First-principles data

| Crystal | System | Theory | Remark | Harmonic wavenumber of the band's lowest mode [cm-1] | Harmonic wavenumber of the band's highest mode [cm-1] |
|---|---|---|---|---|---|
| amorphous SiO₂ surface with 4.1 OH groups per nm² | band of the O-H stretch of OH bonded to Si (2 modes per cell) at the reacting site after the step O-H* + O-Ru(C5H5)* → (O)2Ru* + CpH (earlier: RuCp2 binds at O-H and loses Cp as CpH), in-plane cell area of 1.5 nm² | r2SCAN+rVV10 | such values missed their lab check in r2SCAN+rVV10; one small patch, and a learned potential made the glass; the product may have lower forms | 3832 | 3859 |